According to transition-state theory on r2SCAN+rVV10 (no better than guessing on published processes), the initial uptake of Mo(CO)6 after the inhibitor 3-hexyne (100 Pa; a layer with a one-molecule gap in each cell wherever it stays) on uncovered W(110) vs. NH2/NH-terminated amorphous Si3N4 (4.3 and 4.3 per nm² respectively) (at 10 Pa precursor) (remark: this method missed its lab check on sticking probabilities; first steps on ideal surfaces, not a film's selectivity; one patch of a glass that a learned potential made; the slab has a lower form; this approach missed its lab check on selectivity; uptake on W(110) may be too high) has a log10 of the ratio of the uptake rate on W(110) to that on Si3N4 at 150 °C of 11.8, a log10 of the ratio of the uptake rate on W(110) to that on Si3N4 at 250 °C of 10.3 and a log10 of the ratio of the uptake rate on W(110) to that on Si3N4 at 350 °C of 9.3.